Calculated properties

hybrid DFT (HSE06) predicts that the (100) surface of InGa4As4Sb (space group Imm2) (8.3 Å film) has a calculated bandgap energy of 1.34 eV.
DFT-PBEsol gives In_Ni in cubic trinickel silicide (space group Pm-3m, #221) (substitution level 1/24) a D(E) averaged from about 0.4 eV below to about 0.4 eV above EF of 0.502 states/eV per atom.
hybrid DFT (HSE06) gives Si_As (next to 1 Al and 3 Ga) in orthorhombic Al3As4Ga3P2 (space group Pmm2, #25) (dopant: Si, 25%) a calculated largest energy gap near the Fermi level of 0.482 eV and a calculated HOMO-LUMO gap of 0.000 eV.
DFT (r2SCAN) predicts that triclinic Ba2N3P (001) (space group P-1, #2) (6.3 Å slab) has an E_vac − E_CBM of 0.57 eV.
MACE-MPA-0+D3(BJ) (machine-learned potential) predicts that As_S in monoclinic AgAuS (space group P2_1/m, #11) (substitution level 1/12) has a substitutional energy of 0.80 eV.
DFT-PBEsol gives orthorhombic iridium(IV) fluoride (010) (space group Fdd2, #43) (14.3 Å slab) a largest atomic spin magnetic moment of 1.323 μ_B.
HISS predicts that Zr_Nb in cubic ordered Ta0.5Nb0.5W (space group F-43m, #216) (substitution level 1/8) has a D(E) averaged from about 0.4 eV below to about 0.4 eV above EF of 0.631 states/eV per atom.
DFT (LDA) gives cubic RhSSb (001) (space group P2_13, #198) (6.0 Å slab) (remark: doubtful: it includes the strain energy of another functional's geometry) a specific surface energy of 1.19 J m-2.
DFT-PBEsol predicts that Zn_Cd in rhombohedral CdInSbSe (space group R3m, #160) (substitution level 1/7) has a substitutional energy of 0.12 eV.
DFT (r2SCAN) predicts that Sb_Hf in a sheet of HfS6Zr2 (substitution level 1/4) has an ionization potential of 6.25 eV.
DFT-PBEsol predicts that Sr_Ba (9-fold site) in hexagonal Al5Ba5P (space group P-6m2, #187) (substitution level 1/15) has a substitutional energy of 0.16 eV.
DFT-PBEsol gives trigonal ordered Cd0.75Hg0.25Te (11-20) (space group P3m1, #156) (9.2 Å slab) an ionization potential of 5.31 eV.